Simulation summary

We ran r2SCAN on Y4PdAg3 (space group P4/mmm) and found that its Re εr at 633 nm wavelength is -3.9 and its imaginary permittivity ε″ at 633 nm is 5.8.
We ran r2SCAN on Sn2Sc6Ge (space group #189) and found that its Re εr at 633 nm wavelength is 4.5 and its imaginary permittivity ε″ at 633 nm is 18.
When Al5Ir2Ba (space group #71) is calculated with r2SCAN, the Re εr at 633 nm wavelength is -3.2 and the imaginary permittivity ε″ at 633 nm is 10.
When ZnAgCu (space group #12) is calculated with r2SCAN, the Re εr at 633 nm wavelength is -16 and the imaginary permittivity ε″ at 633 nm is 2.8.
We ran r2SCAN on CuCaBN (space group #129) and found that its Re εr at 633 nm wavelength is -1.2 and its imaginary permittivity ε″ at 633 nm is 3.5.
When BaNi2In2 (space group C2/m) is calculated with r2SCAN, the Re εr at 633 nm wavelength is -6.1 and the imaginary permittivity ε″ at 633 nm is 15.
We ran r2SCAN on GaAu3Ag12 (space group #123) and found that its Re εr at 633 nm wavelength is -19 and its imaginary permittivity ε″ at 633 nm is 5.3.
When Ti4NiRu (space group P4/mmm) is calculated with r2SCAN, the Re εr at 633 nm wavelength is 4.3 and the imaginary permittivity ε″ at 633 nm is 29.